bare Rh(111) versus amorphous SiO2 with 4.1 OH per nm², initial uptake of tricarbonyl(trimethylenemethane)ruthenium with no inhibitor, precursor at 10 Pa by transition-state theory on optB88-vdW//r2SCAN+rVV10 (no better than guessing on published processes) (remark: r2SCAN+rVV10 missed its lab check on sticking probabilities; first steps on ideal surfaces, not a film's selectivity; one patch of a glass that a learned potential made; the limits are for a further step that takes 1 s or no time; the reference surface relaxed to a lower form; the slab has a lower form; this approach missed its lab check on selectivity; uptake on Rh(111) may be too high) -> lower limit of log10 of the uptake rate on Rh(111) over that on SiO2 (250 °C) 4.7, lower limit of log10 of the uptake rate on Rh(111) over that on SiO2 (350 °C) 4.8, upper limit of log10 of the uptake rate on Rh(111) over that on SiO2 (250 °C) 6.9, upper limit of log10 of the uptake rate on Rh(111) over that on SiO2 (350 °C) 8.7